Cd6Hg2PS7 (Amm2, #38), dopants close together / r²SCAN (remark: doubtful) / energy change ΔE on forming the pair from isolated defects: -0.246 eV
TaSi2 (P3212, #153), vanadium on the silicon site, substitution level 1/18 / OFR2 / N(E) within ~0.4 eV of E_F: 0.344 states/eV per atom
MoFePtNi, (100) surface slab, film thickness ~7 Å / optPBE-vdW / calculated VBM–CBM gap: 0.00 eV
CaCoPdGe2 (I-4m2, #119), neutral cobalt-site vacancy, periodic cell with 25 atoms / r²SCAN / N(E) within ~0.4 eV of E_F: 0.495 states/eV per atom / spin polarization near the Fermi level: -1.27 % / cell spin magnetic moment: 4.382 μ_B / highest spin magnetic moment among all atomic sites: 1.260 μ_B